According to LDA, Pd$_3$Si (space group #221) has a volume of 14 Å³/atom.
According to PBEsol, Al<sub>2</sub>GaInP<sub>2</sub>Sb<sub>2</sub> (space group No. 3) has a volume of 26 Å³/atom.